Computed values

compound, functional, remark, result
"cubic MgS (100)/cubic LiF (100), fit 2", r²SCAN+rVV10, -, work of separation 0.313 J/m²; shortest distance across 2.12 Å; interface dipole 1.34 eV
"P-6m2 WC(10-10) on Pnma BeAl2O4(010), fit 2", r²SCAN+rVV10, this method failed a lab check: work of separation, work of separation 1.18 J/m²
hexagonal Ni₃N (10-11)/hexagonal MoSe₂ (0001), r²SCAN+rVV10, this method failed a lab check: work of separation, work of separation 1.53 J/m²
orthorhombic Ca₃Ti₂O₇ (110)/cubic Rb₂Se (111), r²SCAN+rVV10, -, work of separation 0.476 J/m²; shortest distance across 2.73 Å; interface dipole 0.468 eV
hexagonal YCo₅ (0001)/tetragonal HfSiS (001), r²SCAN+rVV10, -, work of separation 2.07 J/m²; shortest distance across 2.24 Å; contact potential -0.831 eV
cubic Pt (100)/hexagonal Sc₅Ge₃ (10-10), r²SCAN+rVV10, -, work of separation 5.14 J/m²; shortest distance across 2.44 Å; contact potential 2.65 eV
Pm-3m RbGeI3(110) on Pnma SrZrO3(001), r²SCAN+rVV10, -, work of separation 0.989 J/m²; shortest distance across 1.83 Å; interface dipole 1.57 eV
"trigonal AgScSe₂ (10-12)/rhombohedral RbTbS₂ (10-14), fit 2", r²SCAN+rVV10, -, work of separation 0.473 J/m²; shortest distance across 2.52 Å; interface dipole 1.17 eV
4H SiC (11-20)/orthorhombic Sr₂Ge (100), r²SCAN+rVV10, -, work of separation 1.16 J/m²; shortest distance across 2.46 Å; interface dipole 2.91 eV
"cubic ZnSe (100)/cubic ZrOS (100), fit 2", r²SCAN+rVV10, -, work of separation 2.06 J/m²; shortest distance across 2.35 Å; interface dipole 0.850 eV
tetragonal SrMoO₄ (101)/hexagonal WS₂ (0001), r²SCAN+rVV10, -, work of separation 0.318 J/m²; shortest distance across 2.83 Å; interface dipole -0.170 eV
orthorhombic CaAg (111)/rhombohedral Al₄C₃ (0001), r²SCAN+rVV10, this method failed a lab check: work of separation, work of separation 0.838 J/m²
Sn (100)/Mo₂C (101), r²SCAN+rVV10, -, work of separation 2.42 J/m²; work of adhesion (at most twice the metal's surface energy) 1.19 J/m²; contact angle 0 degrees; spacing 1.87 Å
trigonal SrMg₂As₂ (0001)/orthorhombic CsS (010), r²SCAN+rVV10, -, work of separation 0.411 J/m²; shortest distance across 2.57 Å; interface dipole 0.657 eV
"cubic HfPdSn (100)/cubic ZnTe (100), fit 2", r²SCAN+rVV10, -, work of separation 1.87 J/m²; shortest distance across 2.69 Å; interface dipole -0.0741 eV
tetragonal TaRu (101)/tetragonal MgSb₂O₆ (100), r²SCAN+rVV10, this method failed a lab check: work of separation, work of separation 3.99 J/m²
"rhombohedral AgInO₂ (01-12)/tetragonal SnO₂ (110), fit 2", r²SCAN+rVV10, -, work of separation 1.01 J/m²; shortest distance across 2.13 Å; interface dipole -0.968 eV
"orthorhombic RuB₂ (110)/cubic TiN (100), fit 2", r²SCAN+rVV10, -, work of separation 1.85 J/m²; shortest distance across 1.60 Å; contact potential 2.24 eV
cubic Cs₂ZrCl₆ (111)/rhombohedral KTbS₂ (0001), r²SCAN+rVV10, -, work of separation 0.425 J/m²; shortest distance across 2.96 Å; interface dipole 1.54 eV
"cubic Ir (111)/tetragonal Co₂B (101), fit 2", r²SCAN+rVV10, -, work of separation 5.16 J/m²; shortest distance across 2.11 Å; contact potential 1.03 eV
Pm-3m SrTiO3(110) on Pnma MoO3(100), r²SCAN+rVV10, -, work of separation 0.343 J/m²; shortest distance across 2.70 Å; interface dipole -0.276 eV
P63mc ZnO(11-20) on Fddd Ag2SO4(001), r²SCAN+rVV10, -, work of separation 0.885 J/m²; shortest distance across 2.13 Å; interface dipole 0.418 eV
F-43m InP(100) on Fm-3m MgO(100), r²SCAN+rVV10, -, work of separation 0.699 J/m²; shortest distance across 2.27 Å; interface dipole 1.22 eV
K(110) on BaF2(111) (fluorite structure), r²SCAN+rVV10, this method failed a lab check: a work of adhesion's change between two substrates, work of separation 0.240 J/m²; work of adhesion (at most twice the metal's surface energy) 0.236 J/m²